{"formula": "an extra Si atom in amorphous Ru72B28", "case": "relaxed from the largest voids, mean over sites", "xc": "r²SCAN", "remark": "this method missed its lab check; a learned potential made the glass; single hops understate the barrier to diffusion", "minimum migration energy for one hop [eV]": 1.24}
{"formula": "Ca-substituted m-phase Hf0.5Zr0.5O2 (P21/c) with a Ca cation fraction of 6.25% and a compensating O-vacancy fraction of 3.12%", "case": "Hf15Zr15Ca2O62 SQS supercell, one configuration, matched to the polar phase's (111) plane at +2% biaxial strain, own lowest-energy orientation", "xc": "HSE06 on r2SCAN+rVV10 geometries", "remark": "not checked against measurements", "HOMO offset relative to the polar Pca2_1 film, with levels aligned at the anions [eV]": -0.20, "CBM relative to the polar Pca21 film's CBM, anion-aligned [eV]": -0.09}
{"formula": "H-transfer step from adsorbed Ru(CH2CHCH2)2 to the Ru(0001) surface, Ru(CH2CHCH2)2* → Ru(CH2CHCH2)(CH2CHCH)* + H*", "xc": "harmonic transition-state theory on r2SCAN+rVV10//rev-vdW-DF2", "remark": "the same calculation in rev-vdW-DF2 missed its lab check on barriers", "log₁₀ of the forward rate constant k_f (s⁻¹) at 200 °C": 11.6, "log₁₀ of the forward rate constant k_f (s⁻¹) at 300 °C": 11.8, "log₁₀ of the forward rate constant k_f (s⁻¹) at 400 °C": 11.9, "log10 k_b (s⁻¹ per site, unit coverages) at 300 °C": 5.8}
{"formula": "Ru diffusion along the Σ3 (111)[1-10] symmetric tilt grain boundary in fcc Rh", "xc": "RPBE", "remark": "the same calculation in r2SCAN missed its lab check; not relaxed in its magnetic state", "E_seg relative to the most stable bulk Rh site (negative = bound) [eV]": -0.02}
{"formula": "a-InGaZnO4, initially bare, with O swapped for 2 Br at 0.9 nm⁻²", "case": "recoil ejection of ZnBr from the surface, outward normal kick, whole ZnBr moiety with shared ligands, anchored by 2 Zn-O, 1 Zn-Br and 1 Br-Zn bonds, Zn 1.53 Å below the highest atom, 1.16 nm² cell, 0 K", "xc": "r²SCAN", "remark": "a learned potential made the glass", "mean Zn-O bond length between it and the substrate before the kick [Å]": 1.92, "interatomic distance in the Zn–Br bond to the surface before momentum transfer [Å]": 2.60, "interatomic distance in the Br–Zn bond to the surface before momentum transfer [Å]": 2.43, "initial Zn-Br bond length within the group [Å]": 2.41, "total Bader charge of the group before recoil [e]": 0.68, "initial Bader charge of the Zn recoil atom [e]": 1.18}
{"formula": "amorphous In-Zn oxide (In:Zn = 1:2)", "case": "Zn atom (bonded to 4 O; 3.53 Å from the defect) at interstitial H (charge -1; as a hydroxyl; nearest metals Zn at 2.4 Å, Zn at 2.5 Å, Zn at 2.5 Å, Zn at 2.5 Å and In at 3.1 Å)", "xc": "HSE06 on r2SCAN geometries", "remark": "such values missed their lab check; a learned potential made the glass; it may ionize in a larger cell; metals trap two of the electrons, and in HSE06 such forms are almost never as stable as charge +1; includes a lasting rearrangement of the glass", "QCC C_Q for Zn-67 [MHz]": 24.8}
{"formula": "oxidative addition reaction RhCl(CO) + H2S → RhH(SH)Cl(CO) in the gas phase", "xc": "transition-state theory with Eckart tunneling on r2SCAN-D4//ωB97X-D3(BJ)", "remark": "the same calculation in ωB97M-V missed its lab check on rates; in ωB97M-V at 300 °C it's limited by collisions, so only an upper bound; needs a change of spin, so may be far slower; another path, which needs no crossing of spins, may set the rate; overstated, as the saddle lies below the reactants; may be far slower at low pressure", "decadic logarithm of the infinite-pressure rate coefficient in cm³ s⁻¹ molecule⁻¹ for the singlet route at 100 °C": -9.4, "decadic logarithm of the infinite-pressure rate coefficient in cm³ s⁻¹ molecule⁻¹ for the singlet route at 200 °C": -9.3, "decadic logarithm of the infinite-pressure rate coefficient in cm³ s⁻¹ molecule⁻¹ for the singlet route at 300 °C": -9.3, "decadic logarithm of the infinite-pressure rate coefficient in cm³ s⁻¹ molecule⁻¹ for the singlet route at 400 °C": -9.3}
{"formula": "trimolybdenum silicide", "sg": "Pm-3n", "case": "vacancy-assisted Au migration, on the Mo sublattice, in a pair with one Mo vacancy", "xc": "r²SCAN", "Q_Bader(Au), lowest-energy state [e]": -0.78, "m_Au, lowest-energy state [μB]": 0, "relaxation volume Ω_rel of the lowest-energy state [Å³]": -4.2, "shortest Au–Si interatomic distance in the most stable configuration [Å]": 2.56, "shortest Au–Mo interatomic distance in the most stable configuration [Å]": 2.87}